Calculated properties

r²SCAN+rVV10 run on non-polar orthorhombic HfO2 (space group Pbcn) co-doped with 3.12 cat.% Si and 3.12 cat.% Ti, fully relaxed, single Hf30SiTiO64 SQS (remark: not checked against measurements) finished: shortest edge of the pseudocubic cell = 4.873 Å, middle edge of the pseudocubic cell = 5.163 Å, longest edge of the pseudocubic cell = 5.671 Å